HSE06 hybrid DFT gives CuBeO2 (space group P-4m2) an average altermagnetic splitting ⟨ΔE⟩ from HSE06 of 0.391 eV.

a test of r2SCAN's magnetic order (no splitting calculated) gives FeGa2N3 (space group No. 36) (remark: not an altermagnet) an average altermagnetic splitting ⟨ΔE⟩ from HSE06 of 0.000 eV.

HSE06 hybrid DFT gives NiAs-type MnSe an average altermagnetic splitting ⟨ΔE⟩ from HSE06 of 0.282 eV.

a study of an altermagnet's splitting in HSE06 (with r2SCAN's k-mesh correction) predicts that K2CuMn2(SeH)Se3 (space group No. 39) (remark: from a coarse k-mesh) has an average altermagnetic splitting ⟨ΔE⟩ from HSE06 of 0.047 eV.

HSE06 hybrid DFT predicts that NiCoV2O7 (space group No. 9) has an average altermagnetic splitting ⟨ΔE⟩ from HSE06 of 0.037 eV.

HSE06 hybrid DFT predicts that TbRuO4 (space group No. 14) has an average altermagnetic splitting ⟨ΔE⟩ from HSE06 of 0.047 eV.

a study of an altermagnet's splitting in HSE06 (with r2SCAN's k-mesh correction) predicts that Co2O(PO4) (space group No. 15) (remark: from a coarse k-mesh) has an average altermagnetic splitting ⟨ΔE⟩ from HSE06 of 0.086 eV.

HSE06 hybrid DFT predicts that CeMnCl6 (space group No. 13) has an average altermagnetic splitting ⟨ΔE⟩ from HSE06 of 0.018 eV.